Simulation summary

We ran r²SCAN on BiBaSbO$_6$ [P$\bar{3}$1c] and found that its high-frequency edge of the phonon DOS is 645 cm-1, its average phonon frequency ⟨ω⟩ is 336 cm-1, its Debye temperature from the first moment of the phonon density of states is 644 K, its width of the widest forbidden frequency range between phonon bands is 95 cm-1, its ZPVE is 62.4 meV atom⁻¹ and its specific heat c$_v$ at 298 K is 0.309 J/(g K).
When hole transport in Ga$_2$TeSe$_2$ [Cc] is calculated with HSE06 with spin–orbit coupling, the thermopower at 600 K for a doping level of 1e+18 cm⁻³ is 565 μV K⁻¹, the thermopower at 600 K for a doping level of 1e+19 cm⁻³ is 369 μV K⁻¹, the thermopower at 600 K for a doping level of 1e+20 cm⁻³ is 191 μV K⁻¹ and the thermopower at 600 K for a doping level of 1e+21 cm⁻³ is 78 μV K⁻¹.
When Nb$_2$Mg$_4$O$_9$ [P$\bar{3}$c1] (at 300 kelvin) is calculated with r²SCAN, the κ$_L$ is 7.6 W m⁻¹ K⁻¹, the lattice contribution to thermal conductivity in the isotopically pure limit is 7.7 W m⁻¹ K⁻¹, the lattice contribution to the thermal conductivity with 100 nm grains is 4.9 W m⁻¹ K⁻¹, the phonon thermal diffusivity is 2.7 mm²/s, the volumetric heat capacity at constant volume is 2.85 MJ/(m³ K) and the heat-capacity-weighted anharmonic linewidth (% of frequency) is 1.8.
We ran r²SCAN on barium zinc orthosilicate [P6$_3$] (remark: signs depend on the cell's orientation) and found that its nonlinear optical coefficient d$_{33}$ is 0.75 pm/V and its nonlinear optical coefficient d$_{31}$ is -0.47 pm/V.
We ran r²SCAN on La2CrO6 [C2/c] and found that its √⟨u²⟩ per Cartesian component for La at 298 K is 0.077 Å, its √⟨u²⟩ per Cartesian component for Cr at 298 K is 0.078 Å and its √⟨u²⟩ per Cartesian component for O at 298 K is 0.110 Å.
We ran r2SCAN+rVV10 and r2SCAN on GaCuTeSe [Cc] (remark: signs depend on the cell's orientation) and found that its e$_{31}$ is 0.07 C m⁻², its e$_{32}$ is -0.06 C m⁻², its e$_{33}$ is 0.00 C m⁻² and its e$_{35}$ is -0.01 C m⁻².
We ran r²SCAN on monoclinic CuBa$_2$Si$_2$O$_7$ (remark: has imaginary modes; without LO-TO splitting) and found that its top zone-centre optical mode is 1000 cm-1.
When CaSiP$_2$ [I$\bar{4}$2d] is calculated with r²SCAN (remark: has imaginary modes), the largest imaginary phonon frequency is -69 cm-1, the high-frequency edge of the phonon DOS is 543 cm-1 and the maximum ω$_{LO}$(Γ) is 543 cm-1.
When Co$_2$MgSbO$_6$ [R3] (at 300 kelvin) is calculated with r2SCAN+U, the frequency below which phonons contribute 50% of κ$_L$ is 75 cm-1 and the frequency below which phonons contribute 90% of κ$_L$ is 150 cm-1.
When arsenic trioxide [P2$_1$] is calculated with r2SCAN+rVV10 and r2SCAN, the centre of the most intense infrared absorption band is 612 cm-1, the intensity of the strongest IR band is 720 km/mol, the total infrared absorption intensity is 3913 km/mol and the maximum polar LO phonon wavenumber is 845 cm-1.
When AgLaSe$_2$ [P2$_1$/c] (at 300 kelvin) is calculated with r2SCAN+rVV10, the 50% thermal conductivity accumulation frequency at 100 nm grain size is 33 cm-1 and the 90% thermal conductivity accumulation frequency at 100 nm grain size is 112 cm-1.
We ran r²SCAN on Ga$_2$CuAsSe$_2$ [Cmc2$_1$] and found that its elastic constant C$_{11}$ is 112 GPa, its elastic constant C$_{12}$ is 45.9 GPa, its elastic constant C$_{13}$ is 32.0 GPa, its elastic constant C$_{22}$ is 111 GPa, its elastic constant C$_{23}$ is 32.6 GPa and its elastic constant C$_{33}$ is 131 GPa.
We ran r²SCAN on TaLiO$_2$ [P6$_3$/mmc] and found that its Fröhlich electron-phonon coupling parameter for holes is 0.927, its hole-polaron binding energy E$_b$ is 63 meV, its m* (hole polaron) is 0.81 m_e and its mean energy of the longitudinal polar phonons is 66 meV.
When TlKO [C2/m] is calculated with r²SCAN, the mean energy of the longitudinal polar phonons is 40 meV.
When Sn3GeSe4 [Pm] is calculated with r2SCAN and r2SCAN+rVV10 (remark: signs depend on the cell's orientation), the electro-optic coefficient r$_{33}$ is -3.48 pm/V, the electro-optic coefficient r$_{11}$ is 1.72 pm/V, the electro-optic coefficient r$_{62}$ is -1.25 pm/V, the electro-optic coefficient r$_{31}$ is -0.85 pm/V, the electro-optic coefficient r$_{51}$ is -0.77 pm/V and the electro-optic coefficient r$_{23}$ is -0.64 pm/V.
We ran r2SCAN+rVV10 on CrAgO$_3$F [C2/m] (remark: has imaginary modes; without LO-TO splitting) and found that its top zone-centre optical mode is 983 cm-1.
We ran HSE on HgC$_4$N$_2$H$_4$Br$_2$ [C2/m] and found that its high-frequency dielectric constant ε$_∞$ is 3.53, its refraction index is 1.88, its linear birefringence is 0.107, its reflectance R (hν < E$_g$) is 0.093 and its electronic polarisability is 20.0 Å³ per formula unit.
When post-perovskite magnesium metasilicate is calculated with r²SCAN, the Si–O nearest-neighbor distance is 1.79 Å and the Mg–O nearest-neighbor distance is 2.03 Å.
When InScTeO$_6$ [P$\bar{3}$1c] is calculated with HSE, the high-frequency dielectric constant ε$_∞$ is 3.88, the refraction index is 1.97, the linear birefringence is 0.126, the reflectance R (hν < E$_g$) is 0.107 and the electronic polarisability is 12.7 Å³ per formula unit.
We ran r2SCAN+rVV10 on rubidium hexachlorostannate [Fm$\bar{3}$m] and found that its vibrational free energy F$_{vib}$ at T = 50 K is 25 meV atom⁻¹, its vibrational free energy F$_{vib}$ at T = 100 K is 18 meV atom⁻¹, its vibrational free energy F$_{vib}$ at T = 200 K is -8 meV atom⁻¹, its vibrational free energy F$_{vib}$ at T = 298 K is -45 meV atom⁻¹, its vibrational free energy F$_{vib}$ at T = 600 K is -202 meV atom⁻¹ and its vibrational free energy F$_{vib}$ at T = 1000 K is -470 meV atom⁻¹.
We ran r2SCAN with spin–orbit coupling on hole transport in tristrontium tungstate [Cc] (remark: The holes are so heavy that they may hop rather than move in bands, which the calculation assumes) and found that its thermopower at 900 K for a doping level of 1e+18 cm⁻³ is 830 μV K⁻¹, its thermopower at 900 K for a doping level of 1e+19 cm⁻³ is 632 μV K⁻¹, its thermopower at 900 K for a doping level of 1e+20 cm⁻³ is 433 μV K⁻¹ and its thermopower at 900 K for a doping level of 1e+21 cm⁻³ is 238 μV K⁻¹.
When GeAs$_2$Se$_4$ [R$\bar{3}$m] is calculated with r2SCAN+rVV10, the B is 38 GPa.
We ran r2SCAN+rVV10 on niobium oxytrichloride [P$\bar{4}$2$_1$m] and found that its √⟨u²⟩ per Cartesian component for Nb at 0 K is 0.041 Å, its √⟨u²⟩ per Cartesian component for O at 0 K is 0.065 Å and its √⟨u²⟩ per Cartesian component for Cl at 0 K is 0.063 Å.
When Sn$_2$O(C$_4$O$_4$)·H$_2$O [C2/m] is calculated with r2SCAN+rVV10, the mean phonon frequency ⟨ω⟩ for Sn atoms is 117 cm-1, the mean phonon frequency ⟨ω⟩ for H atoms is 1651 cm-1, the mean phonon frequency ⟨ω⟩ for C atoms is 909 cm-1 and the mean phonon frequency ⟨ω⟩ for O atoms is 439 cm-1.
When the Si 2p3/2 core level of pyrochlore scandium disilicate is calculated with HSE, the core-level binding energy referenced to the VBM is 98.92 eV.
We ran r²SCAN on manganese thiogallate [I$\bar{4}$] (at 300 kelvin) and found that its κ$_L$ along a is 10 W m⁻¹ K⁻¹, its lattice contribution to the b-axis thermal conductivity is 10 W m⁻¹ K⁻¹ and its lattice thermal conductivity along the c axis is 15 W m⁻¹ K⁻¹.
We ran r2SCAN with spin–orbit coupling on holes in Na3Mg(CO3)(PO4) [P21/m] (remark: The holes are so heavy that they may hop rather than move in bands, which the calculation assumes) and found that its thermopower at 300 K for a doping level of 1e+18 cm⁻³ is 772 μV K⁻¹, its thermopower at 300 K for a doping level of 1e+19 cm⁻³ is 574 μV K⁻¹, its thermopower at 300 K for a doping level of 1e+20 cm⁻³ is 376 μV K⁻¹ and its thermopower at 300 K for a doping level of 1e+21 cm⁻³ is 182 μV K⁻¹.
When Cd$_2$Ba$_2$O$_2$TeSe [P3m1] (at 300 kelvin) is calculated with r2SCAN+rVV10, the size of cubic forces relative to harmonic forces in per cent for classical thermal motion is 24, the percentage contribution of four-phonon processes to the scattering of heat-carrying phonons is 11 and the percentage of κ$_{lat}$ carried by phonon coherences is 2.
When SnPtSe [Pca2$_1$] is calculated with r²SCAN, the centre of the most intense infrared absorption band is 157 cm-1, the intensity of the strongest IR band is 106 km/mol, the total infrared absorption intensity is 557 km/mol and the maximum polar LO phonon wavenumber is 218 cm-1.
We ran r²SCAN on MgBeS2 [Cm] (remark: signs depend on the cell's orientation) and found that its piezoelectric constant d31 is -0.2 pC/N, its piezoelectric constant d32 is 0.1 pC/N, its piezoelectric constant d33 is -0.1 pC/N and its piezoelectric constant d35 is -1.9 pC/N.
When CB electrons in Rh$_3$HfB [Pm$\bar{3}$m] is calculated with r2SCAN with spin–orbit coupling (remark: The undoped crystal's own electrons and holes change the coefficient by 10 μV/K or more up to 10¹⁹ per cm³ at 300 K, up to 10²⁰ at 600 K and up to 10²⁰ at 900 K, and the second set's often at heavier doping and lower temperature too. Those values hang on the gap, and on giving electrons and holes the same relaxation time. r2SCAN usually makes a gap too narrow. HSE06 gives these bands a gap of 0.11 eV), the thermopower at 600 K for a doping level of 1e+18 cm⁻³ is -15 μV K⁻¹, the thermopower at 600 K for a doping level of 1e+19 cm⁻³ is -25 μV K⁻¹ and the thermopower at 600 K for a doping level of 1e+20 cm⁻³ is -81 μV K⁻¹.
We ran r2SCAN with spin–orbit coupling on hole transport in AlInN$_2$ [I$\bar{4}$2d] and found that its thermopower at 600 K for a doping level of 1e+18 cm⁻³ is 756 μV K⁻¹, its thermopower at 600 K for a doping level of 1e+19 cm⁻³ is 559 μV K⁻¹, its thermopower at 600 K for a doping level of 1e+20 cm⁻³ is 366 μV K⁻¹ and its thermopower at 600 K for a doping level of 1e+21 cm⁻³ is 196 μV K⁻¹.